DFT results

HSE run on rhombohedral MgSb2Te4 (space group R-3m) finished: calculated layer band gap = 1.18 eV
r²SCAN+rVV10 run on rhombohedral CeRbTe2 (space group R-3m), (10-11)-oriented surface, top layer a half layer of Rb, then Te finished: surface energy = 0.5 J/m²
r²SCAN run on LaPd2Ge2 (space group I4/mmm), (001) surface, ending in half a plane of La over Ge finished: outer atoms move out from slab middle (La) = -0.37 Å
r²SCAN+rVV10 with HSE06 band edges run on stannite ZnCu2SiTe4, P on the Si site finished: emission width at 300 K (electron capture at charge +1) = 0.19 eV
r²SCAN run on tetragonal Ga2CuNb (space group P4/mmm), (1 1 1)-oriented surface, top layer Ga2CuNb, then Ga2CuNb finished: surface energy = 1.6 J/m²
r²SCAN run on cubic GaCa3O (space group Pm-3m), (1 0 0)-oriented surface, top layer Ca2O, then CaGa and, on the other side, top layer CaGa, then Ca2O finished: mean surface energy = 0.77 J/m², mean tensile surface stress averaged over directions = 0.7 N/m
r²SCAN run on BaSr3Ti4O12 (space group P4/mmm), (100) surface, ending in BaSr3O4 over Ti4O8, from the bulk band edges finished: electron affinity = 1.3 eV
r²SCAN with HSE06 band edges run on scheelite-type KIO4, Sr on the K site, chemical potentials set by the host's decomposition products (remark: further charges may be stable) finished: formation energy with Fermi level in mid gap = -0.50 eV
r²SCAN run on tetragonal Rh4Mg4Ca5 (space group I4/m), (0 0 1)-oriented surface, top layer Rh4Mg4Ca5, then Rh4Mg4Ca5 finished: surface energy = 0.9 J/m²
r²SCAN+rVV10 run on Na4Ge2Se5 (space group P-1), (123) surface, ending in 0.5 Se (out of Na4Se5) over Ge, Na4Se4.5 (out of Na4Se5) and Ge finished: filled surface states above valence top = 0.75 eV, tensile surface stress averaged over directions = 0.3 N/m
HSE run on 4H-SiC (space group P6_3mc), defect pair of Be on the Si site and B on the C site (remark: B_C–Be_Si can rearrange into a lower defect) finished: binding energy (positive if they attract) (Fermi level at mid-gap) = 0.29 eV, binding energy (positive if they attract) (Fermi level at the conduction band's bottom) = -1.65 eV, binding energy (positive if they attract) (between neutral defects) = 1.71 eV
r²SCAN run on tetragonal CuLaOS (space group P4/nmm), small electron polaron (remark: no self-trapped carrier was found) finished: trapping energy = 0.00 eV
r²SCAN run on BaZnOS (space group Cmcm), (100) surface, ending in BaZnOS over BaZnOS finished: surface energy = 0.8 J/m²
r²SCAN run on tetragonal Ir2CaSi2 (space group I4/mmm), (1 0 1)-oriented surface, top layer a half layer of Ca, then Ir finished: tensile surface stress averaged over directions = 0.9 N/m
r²SCAN+rVV10 run on CsCl-type BaS, (2 1 1)-oriented surface, top layer BaS, then BaS finished: outer atoms move out from slab middle (S) = -0.01 Å, outer atoms move out from slab middle (Ba) = -0.17 Å
HSE run on α-Al2O3, Cl on the O site (remark: the host may rearrange around Cl_O(-1); shallow levels aren't counted) finished: lowest stable charge = -1 e
r²SCAN+rVV10 run on monoclinic Bi2AsS2 (space group C2/m), (2 0 -1)-oriented surface, top layer Bi, then S finished: surface energy = 0.3 J/m²
r²SCAN run on zinc-blende GaAs (space group F-43m), C on As's site next to a vacancy of Ga (remark: C_As–v_Ga can rearrange into a lower defect) finished: transition level above valence band (-1/-2) = 0.28 eV, transition level above valence band (-2/-3) = 0.50 eV
HSE run on diamond cubic Si, defect pair of a Li interstitial and the vacancy (remark: the atom fills the vacancy; the host may rearrange around v_Si(-2)) finished: binding energy (positive if they attract) (v_Si(-2) + Li_i(+1) → v_Si–Li_i(-1)) = 1.33 eV, binding energy (positive if they attract) (v_Si(-2) + Li_i(+1) + e⁻ → v_Si–Li_i(-2)) = 1.51 eV
r²SCAN with HSE06 band edges run on 8H-ZnS, Zn antisite on the S site, Wyckoff site 2b, x = 1/3, y = 2/3, z = 0.22 finished: transition level above valence band (+2/+1) = 1.70 eV, transition level below conduction band (+2/+1) = 1.69 eV, transition level above valence band (+1/0) = 1.92 eV, transition level below conduction band (+1/0) = 1.47 eV, transition level above valence band (0/-1) = 2.83 eV, transition level below conduction band (0/-1) = 0.55 eV
r²SCAN with HSE06 band edges run on monoclinic Ga2Na2GeO6 (space group C2/m), O vacancy defect, Wyckoff position 8j (0.22, 0.16, 0.69), chemical potential limit giving the lowest defect formation energy (remark: further charges may be stable) finished: formation energy with Fermi level in mid gap = 1.58 eV
r²SCAN+rVV10 run on cubic AlPr3N (space group Pm-3m), (1 0 0)-oriented surface, top layer PrAl, then Pr2N finished: work function = 2.9 eV
r²SCAN run on Mg2TiRh5B2 (space group P4/mbm), (110) surface, ending in B over MgRh2 and, on the other side, ending in 2 Rh over Mg2Rh2B2 finished: mean surface energy = 2.25 J/m², mean tensile surface stress averaged over directions = 0.8 N/m
HSE run on monoclinic HgAg4Ge2S7 (space group Cc), Li on the Hg site finished: transition level above valence band (0/-1) = 0.09 eV, transition level below conduction band (0/-1) = 1.53 eV